Simulation summary

formula; space group; case; theory; remark; result
CuAu-I ordered In0.5Ga0.5As; P-4m2; arsenic–indium divacancy (V_As–V_In), In and Ga in alternate (001) planes (the real alloy is mostly random), charge 0, atom: As with 2 Ga at 2.44 to 2.46 Å and 1 In at 2.60 Å, 2.2 Å from the defect; r2SCAN ΔSCF; "such values missed their lab check; one k-point can split like atoms by about 0.3 eV"; "EB(As 3d) − EB(As 3d, perfect crystal) -0.60 eV; initial-state component of the arsenic 3d XPS chemical shift, referenced to the defect-free host -0.60 eV; screening contribution to the As 3d binding-energy shift with respect to the pristine crystal 0.00 eV"
α-quartz SiO2; P3221; interstitial O next to interstitial O, charge 0, spin 1, about C1 symmetry, nucleus: O with 2 Si at 1.62 to 1.63 Å, 3.48 Å from the atom with the most spin; HSE06; -; p-orbital spin population in the atom's PAW sphere 0.010 electrons